Relaxed structures from a DFT study of interstitial O at the Ga core of the 30° Shockley partial in GaAs (F-43m)

They can include metastable forms and reference structures, such as a clean host or a free molecule. Learned potentials proposed many of the starting structures, and made any amorphous part.

The defect in the dipole's cell (As288Ga288O, charge +1), relaxed in r2SCAN:
577
Lattice="21.4436 -19.6645 0.9696 20.3312 19.6645 -0.8532 0 0 16.0337" pbc="T T T"
As 12.494 9.406 -0.357
Ga 28.723 10.224 -0.282
As 17.196 6.135 -0.183
As 24.155 6.12 -0.15
Ga 19.516 6.943 -0.151
Ga 26.461 6.936 -0.202
As 19.488 9.397 -0.165
As 26.427 9.389 -0.209
Ga 14.828 10.214 -0.233
Ga 21.804 10.209 -0.159
As 14.853 12.677 -0.205
Ga 24.113 13.479 -0.152
As 21.919 2.853 -0.067
Ga 17.262 3.684 -0.115
Ga 24.228 3.665 -0.088
As 21.804 12.665 -0.125
Ga 17.184 13.49 -0.133
As 24.136 15.935 -0.077
As 17.246 15.949 -0.043
Ga 19.578 16.781 -0.021
As 12.968 -0.453 0.144
As 19.735 -0.41 0.073
Ga 15.213 0.416 0.056
Ga 22.044 0.401 0.064
Ga 26.858 -2.857 0.234
Ga 12.987 -2.914 0.288
As 29.295 -6.941 0.404
As 31.657 -3.628 0.374
Ga 10.728 -6.301 0.47
Ga 31.633 -6.1 0.488
As 10.756 -3.892 0.476
As 8.391 -7.006 0.597
Ga 6.098 -2.895 0.719
Ga 34 -2.841 0.85
As 6.138 -0.422 0.858
Ga 3.9 0.448 0.966
As 41.211 -0.419 1.105
Ga 38.919 0.418 1.171
As 4.219 2.889 1.204
As 34.201 -0.391 1.264
Ga 6.582 3.691 1.267
As 6.637 6.148 1.37
Ga 34.506 3.767 1.477
As 34.532 6.206 1.532
As 32.205 3.029 1.633
Ga 8.982 6.931 1.559
Ga 11.327 10.251 1.622
As 29.965 -0.531 1.693
As 11.427 2.812 1.684
As 13.689 6.132 1.723
Ga 29.917 6.99 1.686
As 29.894 9.432 1.699
As 9.58 -0.618 1.764
Ga 13.743 3.676 1.799
Ga 27.693 3.665 1.85
As 27.631 6.126 1.79
Ga 16.017 6.947 1.806
As 16 9.404 1.784
As 22.961 9.391 1.84
Ga 18.324 10.214 1.836
Ga 25.271 10.201 1.803
As 25.262 12.654 1.833
Ga 32.063 0.621 1.922
As 25.398 2.841 1.915
As 18.436 2.86 1.912
Ga 20.751 3.671 1.924
As 20.681 6.125 1.861
Ga 22.994 6.936 1.852
As 18.338 12.672 1.872
Ga 20.657 13.489 1.89
As 20.708 15.947 1.975
Ga 23.024 16.778 1.955
As 16.278 -0.412 2.115
As 23.258 -0.41 2.065
Ga 11.764 0.399 2.077
Ga 18.578 0.41 2.072
Ga 25.588 0.383 2.087
As 18.726 -16.783 2.212
Ga 21.04 -15.952 2.176
As 21.052 -3.677 2.193
Ga 16.41 -2.864 2.218
Ga 23.367 -2.861 2.202
As 21.106 -13.497 2.253
Ga 16.505 -12.657 2.31
Ga 23.427 -12.68 2.263
As 16.506 -10.209 2.336
As 23.449 -10.224 2.291
Ga 18.816 -9.396 2.292
Ga 25.774 -9.414 2.335
As 25.764 -6.959 2.307
As 18.794 -6.944 2.275
Ga 21.107 -6.129 2.26
As 14.116 -3.7 2.307
As 28.032 -3.692 2.289
Ga 30.36 -2.886 2.278
Ga 14.156 -6.153 2.353
Ga 28.087 -6.143 2.38
Ga 9.555 -3.005 2.407
As 30.448 -10.258 2.486
Ga 11.876 -9.436 2.468
As 11.861 -6.993 2.496
As 32.79 -6.937 2.543
Ga 7.232 -6.197 2.614
As 7.249 -3.752 2.668
Ga 7.492 0.419 2.746
Ga 35.13 -6.154 2.758
As 35.181 -3.692 2.849
Ga 37.532 -2.882 2.936
As 2.83 -0.421 2.975
Ga 0.547 0.426 3.036
As 37.742 -0.42 3.153
Ga 35.462 0.427 3.254
As 7.795 2.831 3.259
As 35.602 2.898 3.465
Ga 10.17 3.59 3.609
As 10.163 6.074 3.596
Ga 33.388 6.999 3.562
O 31.574 0.605 3.719
Ga 31.103 3.805 3.694
As 31.077 6.234 3.682
Ga 12.492 6.931 3.701
As 12.494 9.405 3.652
Ga 28.736 10.228 3.717
As 28.878 2.842 3.83
As 14.928 2.856 3.846
As 17.19 6.128 3.825
Ga 26.47 6.941 3.798
As 19.489 9.397 3.841
As 26.434 9.395 3.795
Ga 14.825 10.22 3.776
Ga 21.806 10.211 3.847
As 14.844 12.684 3.806
Ga 29.462 0.417 3.887
As 21.927 2.854 3.933
Ga 17.255 3.673 3.895
Ga 24.235 3.668 3.907
As 24.162 6.124 3.852
Ga 19.512 6.94 3.857
As 21.815 12.67 3.881
Ga 17.175 13.491 3.877
Ga 24.129 13.489 3.854
As 24.179 15.949 3.927
Ga 22.071 0.4 4.043
As 17.23 15.951 3.969
Ga 19.558 16.779 3.99
As 19.772 -0.413 4.064
As 26.878 -0.343 4.065
Ga 15.057 0.412 4.088
As 22.184 -16.778 4.174
Ga 17.578 -15.949 4.231
Ga 24.513 -15.946 4.184
As 17.58 -3.684 4.218
As 24.56 -3.667 4.222
Ga 19.883 -2.864 4.186
As 12.732 -0.432 4.198
As 17.641 -13.491 4.302
As 24.585 -13.493 4.27
Ga 19.954 -12.672 4.265
Ga 26.918 -12.681 4.333
As 19.97 -10.215 4.294
Ga 22.288 -9.398 4.292
As 15.33 -6.956 4.341
As 22.276 -6.942 4.273
Ga 17.634 -6.135 4.281
Ga 24.6 -6.124 4.297
Ga 12.94 -2.881 4.3
Ga 26.871 -2.788 4.256
As 13.054 -10.232 4.439
As 26.951 -10.22 4.353
Ga 15.353 -9.404 4.352
As 29.294 -6.933 4.413
As 31.632 -3.568 4.409
Ga 29.286 -9.405 4.463
Ga 10.67 -6.137 4.487
Ga 31.621 -6.058 4.504
As 10.636 -3.658 4.499
As 8.383 -6.989 4.602
Ga 6.168 -2.898 4.72
As 6.413 -0.434 4.816
Ga 34.009 -2.849 4.853
Ga 4.088 0.422 4.937
As 41.144 -0.419 5.124
Ga 38.855 0.423 5.198
As 4.248 2.878 5.202
As 34.371 -0.422 5.28
Ga 6.597 3.682 5.26
Ga 32.238 0.672 5.428
As 6.647 6.142 5.367
Ga 34.534 3.791 5.516
As 34.545 6.223 5.555
Ga 8.987 6.932 5.56
Ga 11.327 10.256 5.625
As 11.385 2.788 5.714
As 32.24 3.073 5.723
As 13.677 6.114 5.734
Ga 29.907 7 5.699
As 29.891 9.439 5.708
Ga 13.723 3.651 5.815
Ga 27.686 3.654 5.819
As 27.627 6.119 5.79
Ga 16.009 6.937 5.813
As 15.997 9.397 5.789
As 22.96 9.388 5.846
Ga 18.323 10.21 5.841
Ga 25.27 10.196 5.808
As 25.256 12.648 5.845
As 25.386 2.841 5.913
As 18.441 2.86 5.915
Ga 20.754 3.671 5.923
As 20.683 6.125 5.865
Ga 22.996 6.934 5.854
As 18.34 12.669 5.874
Ga 20.66 13.489 5.891
Ga 23.031 16.784 5.947
Ga 18.596 0.41 6.04
Ga 25.541 0.377 5.976
As 20.715 15.947 5.97
As 16.303 -0.418 6.06
As 23.225 -0.416 6.062
As 30.182 -0.416 6.149
As 18.714 -16.78 6.222
Ga 21.031 -15.948 6.185
As 21.047 -3.679 6.205
Ga 16.412 -2.869 6.21
Ga 23.36 -2.865 6.199
As 21.102 -13.494 6.263
Ga 23.423 -12.671 6.272
Ga 16.516 -12.647 6.324
As 23.451 -10.216 6.3
Ga 18.819 -9.393 6.304
Ga 25.777 -9.404 6.345
As 18.793 -6.942 6.289
As 25.773 -6.947 6.318
Ga 14.161 -6.157 6.346
Ga 21.106 -6.131 6.27
As 14.119 -3.705 6.285
As 28.068 -3.666 6.292
Ga 11.624 0.388 6.271
As 16.51 -10.201 6.351
Ga 11.876 -9.44 6.441
As 11.864 -6.998 6.436
Ga 28.099 -6.122 6.39
Ga 30.402 -2.835 6.385
As 30.45 -10.257 6.492
As 32.786 -6.932 6.548
Ga 7.226 -6.21 6.631
Ga 9.521 -3.004 6.624
As 7.223 -3.77 6.713
Ga 35.124 -6.147 6.775
As 35.168 -3.684 6.874
As 2.866 -0.412 6.912
Ga 7.35 0.44 6.946
Ga 37.521 -2.879 6.953
Ga 0.575 0.427 6.99
As 37.717 -0.419 7.206
As 9.514 -0.611 7.255
Ga 35.432 0.445 7.341
As 7.758 2.858 7.287
As 35.616 2.904 7.496
Ga 10.149 3.607 7.632
As 10.155 6.085 7.607
Ga 33.369 7.011 7.578
Ga 31.061 3.791 7.728
As 31.055 6.227 7.699
Ga 12.489 6.934 7.708
As 12.494 9.407 7.656
Ga 28.722 10.225 7.725
As 17.196 6.135 7.831
Ga 26.462 6.93 7.8
As 19.488 9.398 7.849
As 26.427 9.384 7.801
Ga 14.828 10.216 7.782
As 14.853 12.678 7.808
As 14.949 2.854 7.851
As 21.917 2.853 7.941
As 28.808 2.881 7.854
Ga 17.262 3.684 7.897
Ga 24.226 3.664 7.909
As 24.155 6.119 7.859
Ga 19.516 6.943 7.861
Ga 21.804 10.209 7.854
As 21.804 12.665 7.889
Ga 17.185 13.488 7.881
Ga 24.114 13.48 7.861
As 24.136 15.935 7.937
Ga 22.042 0.4 8.047
Ga 28.905 0.43 8.003
As 17.249 15.946 7.968
Ga 19.58 16.78 7.993
As 19.733 -0.41 8.076
As 26.634 -0.419 8.05
Ga 15.213 0.416 8.068
As 22.191 -16.779 8.171
Ga 24.521 -15.95 8.18
As 17.563 -3.679 8.228
As 24.538 -3.684 8.227
Ga 19.87 -2.862 8.193
As 12.967 -0.453 8.158
Ga 17.59 -15.949 8.252
As 17.644 -13.493 8.316
As 24.588 -13.496 8.269
Ga 19.954 -12.674 8.278
Ga 26.923 -12.692 8.335
As 19.971 -10.219 8.304
Ga 22.287 -9.404 8.302
As 22.271 -6.95 8.281
Ga 17.622 -6.132 8.291
Ga 24.591 -6.137 8.305
Ga 12.986 -2.914 8.304
Ga 26.859 -2.863 8.259
As 26.951 -10.229 8.359
Ga 15.339 -9.401 8.364
As 15.314 -6.95 8.353
As 29.292 -6.94 8.422
As 31.651 -3.617 8.445
As 13.028 -10.207 8.451
Ga 29.283 -9.412 8.471
Ga 10.728 -6.301 8.486
Ga 31.625 -6.092 8.528
As 10.755 -3.892 8.492
As 8.391 -7.005 8.609
Ga 6.098 -2.896 8.733
Ga 34 -2.811 8.879
As 6.138 -0.422 8.873
Ga 3.9 0.448 8.981
As 41.224 -0.421 9.117
Ga 38.936 0.417 9.185
As 4.219 2.889 9.22
As 34.155 -0.363 9.289
Ga 6.581 3.691 9.283
As 6.636 6.147 9.387
Ga 34.489 3.756 9.528
As 34.527 6.196 9.558
Ga 8.982 6.93 9.576
Ga 11.331 10.243 9.639
As 11.427 2.811 9.7
As 32.189 3.008 9.705
As 13.691 6.13 9.737
Ga 29.893 7.024 9.705
As 29.885 9.457 9.718
As 9.58 -0.617 9.782
Ga 13.745 3.674 9.814
As 27.615 6.143 9.809
Ga 16.018 6.945 9.821
As 16.001 9.403 9.799
Ga 25.27 10.203 9.814
As 25.261 12.655 9.847
As 18.433 2.86 9.925
As 25.374 2.857 9.929
Ga 20.746 3.673 9.932
Ga 27.67 3.687 9.868
As 20.68 6.126 9.874
Ga 22.993 6.937 9.862
As 22.96 9.391 9.854
Ga 18.326 10.213 9.851
As 18.34 12.671 9.887
Ga 20.659 13.488 9.905
As 30.033 -0.417 9.992
Ga 25.485 0.403 10.038
As 20.709 15.945 9.99
Ga 23.025 16.776 9.971
As 16.277 -0.412 10.127
As 23.194 -0.42 10.072
Ga 11.766 0.399 10.093
Ga 18.575 0.411 10.079
As 18.736 -16.785 10.23
Ga 21.046 -15.952 10.193
As 21.04 -3.683 10.208
Ga 16.41 -2.864 10.233
Ga 23.353 -2.871 10.209
As 21.109 -13.497 10.271
Ga 16.499 -12.662 10.332
Ga 23.429 -12.679 10.28
As 23.451 -10.224 10.309
Ga 18.812 -9.4 10.31
As 25.767 -6.956 10.326
As 18.789 -6.948 10.293
Ga 21.101 -6.135 10.276
As 14.116 -3.698 10.323
As 28.046 -3.683 10.308
As 16.503 -10.213 10.354
Ga 25.776 -9.412 10.352
Ga 14.156 -6.151 10.37
Ga 28.093 -6.138 10.4
Ga 9.555 -3.005 10.423
Ga 30.365 -2.831 10.352
Ga 32.158 0.662 10.386
As 30.449 -10.26 10.503
Ga 11.874 -9.43 10.487
As 11.86 -6.989 10.513
As 32.797 -6.948 10.561
Ga 7.232 -6.196 10.627
As 7.248 -3.752 10.683
Ga 35.135 -6.153 10.773
Ga 7.49 0.418 10.762
As 35.192 -3.692 10.86
Ga 37.545 -2.889 10.951
As 2.833 -0.423 10.991
Ga 0.551 0.425 11.053
As 37.783 -0.434 11.164
Ga 35.497 0.369 11.26
As 7.795 2.83 11.276
As 35.618 2.858 11.479
Ga 10.17 3.588 11.626
As 10.164 6.071 11.612
Ga 33.375 6.996 11.58
Ga 31.077 3.854 11.713
As 31.046 6.269 11.7
Ga 12.495 6.924 11.717
As 12.499 9.395 11.666
Ga 28.729 10.242 11.738
As 17.191 6.127 11.842
Ga 26.455 6.958 11.814
As 26.427 9.409 11.812
Ga 14.828 10.216 11.791
As 14.85 12.68 11.819
As 14.929 2.857 11.863
As 28.835 2.862 11.855
Ga 17.256 3.673 11.912
Ga 24.212 3.677 11.923
As 24.153 6.131 11.869
Ga 19.514 6.939 11.874
As 19.49 9.396 11.859
Ga 21.808 10.21 11.864
As 21.816 12.669 11.898
Ga 17.18 13.487 11.894
Ga 24.129 13.488 11.87
As 24.179 15.948 11.945
Ga 28.9 0.377 11.988
As 21.911 2.857 11.95
As 17.236 15.945 11.987
Ga 19.563 16.776 12.007
As 19.748 -0.416 12.081
As 26.613 -0.419 12.075
Ga 15.061 0.413 12.105
Ga 22.034 0.406 12.058
As 22.188 -16.779 12.191
Ga 17.579 -15.958 12.247
Ga 24.516 -15.947 12.201
As 17.575 -3.687 12.235
As 24.527 -3.69 12.239
Ga 19.876 -2.868 12.203
As 12.735 -0.431 12.215
As 17.641 -13.5 12.318
As 24.586 -13.494 12.287
Ga 19.951 -12.678 12.282
As 19.966 -10.222 12.311
Ga 22.283 -9.406 12.309
As 22.266 -6.952 12.29
Ga 17.63 -6.139 12.298
Ga 24.587 -6.143 12.314
Ga 12.941 -2.879 12.317
Ga 26.844 -2.863 12.273
Ga 26.918 -12.682 12.35
As 26.951 -10.221 12.37
Ga 15.348 -9.407 12.37
As 15.326 -6.959 12.358
As 29.298 -6.936 12.429
As 31.66 -3.593 12.421
As 13.048 -10.234 12.456
Ga 29.286 -9.409 12.48
Ga 10.669 -6.133 12.504
Ga 31.629 -6.076 12.521
As 10.636 -3.655 12.516
As 8.38 -6.979 12.621
Ga 6.168 -2.9 12.737
As 6.412 -0.435 12.834
Ga 34.036 -2.85 12.868
Ga 32.247 0.659 12.869
Ga 4.087 0.42 12.956
As 41.153 -0.423 13.144
Ga 38.867 0.419 13.217
As 4.248 2.876 13.22
As 34.368 -0.432 13.288
Ga 6.597 3.68 13.278
As 6.647 6.14 13.383
Ga 34.51 3.76 13.496
As 34.535 6.199 13.562
Ga 8.987 6.929 13.577
Ga 11.332 10.242 13.64
As 11.386 2.788 13.732
As 32.229 2.981 13.654
Ga 29.894 7.022 13.721
As 29.885 9.456 13.729
Ga 13.725 3.65 13.834
Ga 27.661 3.697 13.834
As 13.678 6.113 13.753
As 27.61 6.15 13.809
Ga 16.01 6.936 13.831
As 15.998 9.396 13.807
Ga 25.267 10.2 13.831
As 30.234 -0.359 13.929
As 18.44 2.86 13.936
As 25.367 2.861 13.932
Ga 20.752 3.672 13.948
As 20.682 6.125 13.886
Ga 22.994 6.935 13.877
As 22.959 9.389 13.866
Ga 18.324 10.209 13.86
As 18.341 12.668 13.895
As 25.255 12.65 13.865
Ga 20.661 13.488 13.91
Ga 25.439 0.406 14.047
As 20.715 15.946 13.991
Ga 23.031 16.783 13.966
As 16.303 -0.417 14.082
As 23.162 -0.424 14.084
Ga 18.595 0.41 14.067
As 18.721 -16.783 14.236
Ga 21.036 -15.95 14.203
As 21.036 -3.685 14.223
Ga 16.412 -2.869 14.229
Ga 23.347 -2.873 14.223
As 21.104 -13.495 14.279
Ga 16.505 -12.66 14.336
Ga 23.424 -12.671 14.289
As 23.452 -10.216 14.316
Ga 18.813 -9.4 14.321
As 18.787 -6.948 14.306
As 25.776 -6.945 14.334
Ga 21.099 -6.137 14.288
As 14.119 -3.704 14.302
As 28.072 -3.66 14.306
Ga 30.396 -2.792 14.334
Ga 11.626 0.388 14.289
As 16.504 -10.211 14.366
Ga 25.779 -9.404 14.362
Ga 14.161 -6.156 14.363
Ga 28.106 -6.123 14.405
As 30.451 -10.262 14.509
Ga 11.874 -9.436 14.458
As 11.864 -6.995 14.453
As 32.797 -6.952 14.556
Ga 9.522 -3.003 14.642
Ga 7.225 -6.208 14.653
As 7.223 -3.768 14.733
Ga 35.131 -6.157 14.789
As 35.181 -3.696 14.886
As 2.865 -0.413 14.933
Ga 37.529 -2.881 14.97
Ga 0.573 0.425 15.013
Ga 7.349 0.439 14.963
As 37.714 -0.419 15.216
As 9.515 -0.611 15.271
Ga 35.424 0.441 15.33
As 7.758 2.857 15.305
As 35.611 2.9 15.485
Ga 10.149 3.606 15.649
As 10.155 6.084 15.624
Ga 33.371 7.006 15.58
Ga 31.077 3.763 15.669
As 31.063 6.206 15.688
Ga 12.489 6.933 15.727
Ga 28.887 0.447 15.796
As 28.81 2.894 15.836
As 14.949 2.854 15.871
As 26.626 -0.412 16.031
As 22.19 -16.78 16.191
Ga 24.52 -15.951 16.199
As 17.564 -3.679 16.247
As 24.537 -3.682 16.245
Ga 19.87 -2.862 16.216
Ga 17.587 -15.952 16.258
As 17.642 -13.495 16.327
As 24.587 -13.496 16.287
Ga 19.953 -12.676 16.292
As 19.971 -10.22 16.32
Ga 22.287 -9.404 16.318
As 22.272 -6.95 16.297
Ga 17.622 -6.133 16.309
Ga 24.592 -6.136 16.32
Ga 26.923 -12.692 16.352
As 26.951 -10.229 16.376
Ga 15.339 -9.403 16.378
As 15.314 -6.952 16.37
As 13.028 -10.211 16.463
Ga 29.284 -9.413 16.485
